First-principles data

PBEsol run on trigonal Cu2SrSe2 in P-3m1 (remark: without LO-TO splitting) finished: ω_max(Γ) = 190 cm-1
r2SCAN run on rhombohedral In2AlLaO6 in R-3 (remark: without LO-TO splitting) finished: ω_max(Γ) = 609 cm-1
PET-MAD-S 1.6 (machine-learned potential) run on trigonal AlIn2SbAs2 in P3m1 (remark: without LO-TO splitting) finished: ω_max(Γ) = 358 cm-1
r2SCAN run on tetragonal ordered Ba0.5Ca0.5AgTeF in P4mm, at 3 GPa (remark: without LO-TO splitting) finished: ω_max(Γ) = 276 cm-1